Simulation summary

RhCl(PF3)2* → RhCl(PF3)* + PF3* on Rh(100) by rev-vdW-DF2 (remark: this method missed its lab check; a bond is so stretched that an adsorbate may be little more than its pieces; it probably has a faster way to split) → Ea from the adsorbed reactant 0.05 eV
Ru2Al3 (I4/mmm), dissolved Ni, rich limits set by the pure elements or spontaneous vacancies, ignoring other compounds by r²SCAN (remark: this method missed its lab check; this route is in doubt) → equilibrium activation energy for diffusion by the Ru vacancy mechanism, relative to its most stable site (Ru-rich limit) 5.73 eV, equilibrium activation energy Q for diffusion via Al vacancies in the Ru-rich limit, measured from its lowest-energy site 2.96 eV, equilibrium activation energy Q for diffusion via Ru vacancies in the Al-rich limit, measured from its lowest-energy site 3.82 eV, equilibrium activation energy for diffusion by the Al vacancy mechanism, relative to its most stable site (Al-rich limit) 7.43 eV
ZnTe (zinc telluride), H_i center, μ_tot(q = +1) = 0 μB, μ_tot(q = 0) = 1 μB by DD-r2SCAN (remark: one charge is never the lowest (negative U); from an extrapolated curve; such barriers missed their lab check, and real ones can be far lower) → classical barrier to electron trapping by the defect in charge state +1, from configuration-coordinate curves 0.01 eV
initially clean ZrN(100) after adsorption of 1.2 F atoms per nm², lateral cell area of 0.84 nm² by r2SCAN+rVV10 (remark: from a provisional projection) → back-bond strength as mean ICOHP before modification, Zr–N bonds that stay intact at surface Zr bonding to 1 added F -3.69 eV, mean ICOHP per intact Zr–N back bond in the modified surface, surface Zr carrying 1 added F -3.27 eV
amorphous Ga-Zn oxide (Ga:Zn = 2:1), metal atom (of those within 4 Å) whose 1s level changes most at interstitial H (charge +1) by HSE06 ΔSCF on r2SCAN geometries (remark: not checked against measurements; a learned potential made the glass; without the cell's charged background, about 0.2 eV higher per unit of positive charge; some sites include a lasting rearrangement of the glass) → minimum Zn 2p core-level shift (CLS) across 13 Zn sites, referenced to the mean Zn binding energy in the defect-free film -0.30 eV, shift in Zn 2p core-electron binding energy (ΔCEBE) from the Zn average of the film without defects, maximum of 13 zinc sites 0.83 eV
amorphous In-Ga oxide (In:Ga = 1:2), In atom (bonded to 6 O; 2.46 Å from the defect) (the higher in coupling of 2 such) at interstitial H (charge +1; as a hydroxyl; nearest metals In at 2.5 Å, In at 2.5 Å, In at 2.7 Å, Ga at 2.7 Å and Ga at 2.7 Å) by HSE06 on r2SCAN geometries (remark: such values missed their lab check, which had only other elements; a learned potential made the glass) → C_Q (e²qQ/h) of ¹¹⁵In -95 MHz
bare Si(100), with buckled dimers (p(2×2)), C atom (in C5H7O; bonded to 3 H and C; one of 2 alike) of reacted acetylacetone (enol) (split into C5H7O (on Si) and OH (on Si)), coverage 0.85 per nm² by PBEsol ΔSCF on r2SCAN+rVV10 geometries (remark: not checked against measurements; other products may be lower; less sure, as electrons probably drifted into a level that the hole pulls down) → C 1s chemical shift relative to C bonded to 3 H and C in gas-phase Hacac, mean of 2 such atoms -1.04 eV
low-density amorphous structure of InGaZnO4 at 4.75 grams per cubic centimetre, O atom (neighbours Zn at 1.91 Å (which has 4 O), Ga at 1.92 Å (4 O), In at 2.11 Å (3 O); 2.08 Å from the defect) at an O vacancy with one H 4.1 Å away (charge 0; as H on metal; the missing O was bonded to 1 In and 2 Ga; the metals nearest to the vacant site are In at 1.7 Å, Ga at 2.3 Å, Zn at 2.3 Å, Zn at 3.8 Å and Ga at 3.8 Å) by LAK on r2SCAN geometries (remark: a learned potential made the glass; this form is never the stable one in HSE06) → local s spin magnetization inside the PAW sphere 0.009 electrons, p-orbital spin population in the atom's PAW sphere 0.074 electrons
O2 adsorbed on Ru(10-15) precovered with 1.8 acac per nm², 1.69 nm² cell, acac: acetylacetonate by rev-vdW-DF2 (remark: this method missed its lab check on clean surfaces; an adsorbed state may be short-lived; only a state on top of the layer, and a chemisorbed one may have been missed; it may split as it lands) → adsorption energy (negative values indicate binding) -0.14 eV
N diffusing outward at the Co(0001) surface in the ferromagnetic state, most weakly bound atom of a 4.2 atoms/nm² N adlayer (2 per cell), the rest remaining adsorbed, from its most stable site at a depth of 2.15–4.3 Å to its most stable subsurface site within 2.15 Å of the surface by BEEF-vdW + harmonic transition-state theory on rescaled rev-vdW-DF2 geometries and vibrations (remark: not checked against measurements) → log10 k (k in s⁻¹) at 200 °C -1.5, log10 k (k in s⁻¹) at 300 °C 1.0, log10 k (k in s⁻¹) at 400 °C 2.8
α-cristobalite SiO2(101) with 4.9 Q³ silanols/nm², adsorbed product of the step O-Cu(hfac)* + N2H4 → O-Cu(NHNH2)* + Hhfac (earlier: Cu(hfac)2 binds at O-H and loses hfac as Hhfac), coverage = 0.61/nm2 by r2SCAN on r2SCAN+rVV10 geometries (remark: the product may have lower forms) → vacuum level (VL) shift due to the adsorbate, referenced to the adsorbate-free surface -0.32 eV
zinc-blende ZnSe (F-43m), Mn on Zn's site, in the growth that favours it most, with chemical potentials relative to the elements of -1.87 eV for Mn and -1.55 eV for Zn by r2SCAN with HSE06 band edges (remark: the defect may not keep this charge in a larger cell; not checked against measurements) → defect formation energy of the +1 charge state for EF at the valence band edge 0.18 eV
HfZrO4 (HZO) (Pc), W_Hf-H_i pair, total magnetic moment 1 μB for q = -2 and 0 μB for q = -3, metastable configuration at q = -2 by DD-r2SCAN (remark: the host also self-traps holes; such values missed their lab check) → vertical optical emission energy, defect to valence band, charge -3 before capture 4.28 eV, vertical valence-band-to-defect transition energy, initial charge -2 6.23 eV
scission of surface-bound RuH2(PF3) into surface-bound RuH2 and PF3 on the Al/Ru termination of RuAl(110) by optB88-vdW//rev-vdW-DF2 (remark: the same calculation in rev-vdW-DF2 missed its lab check; a ligand is bound by another atom than usual; the saddle has no imaginary mode on a rigid slab) → Ea from the adsorbed reactant 0.12 eV
gas-phase dissociative electron attachment e⁻ + BMe2(acac) → BMe2 + acac⁻, acac: acetylacetonato by ωB97M-V//ωB97X-D3(BJ) (remark: not checked against measurements) → thermodynamic energy threshold E_thr at 0 K 2.95 eV
amorphous indium-gallium oxide (2:1 In:Ga), 24 Ga atoms, pristine structure from quench run 7 by r²SCAN (remark: not checked against measurements; a learned potential made the glass) → std dev of initial-state ΔBE(Ga 1s) over atomic sites 0.27 eV, most negative Ga 1s core-level binding-energy shift from the average (initial-state approximation) -0.56 eV, max. initial-state Ga 1s BE shift (vs. the mean of these Ga atoms) 0.43 eV